Simulation summary

Compound & Symmetry & Theory & Calculated band gap [eV] & lab value \\
\hline
MnNa3K3Cl8 & R-3m & HSE06 & 5.28 & - \\
SnInAuS3 & Cmcm & r²SCAN & 0.96 & - \\
HfCu2Sr2S5 & C2/m & HSE06 & 1.06 & - \\
LaTa3O9 & P21/m & HSE06 & 4.69 & LaTa3O9 (perovskite): band gap 3.87 eV \\
KGaGeSe3 & Cmcm & HSE06 & 0.98 & - \\
U3BiO4 & P4/mmm & HSE06 & 0.00 & - \\
K4U5O21Te2 & P-1 & HSE06 & 3.78 & - \\
SnGaCaH & P3m1 & HSE06 & 0.69 & - \\
AuBF5 & P4/n & HSE06 & 2.59 & - \\
VSr2S4 & Pnma & HSE06 & 1.26 & - \\
AuMnS2 & R-3m & HSE06 & 0.00 & - \\
Cr2Ir3B5 & Imm2 & r²SCAN & 0.00 & - \\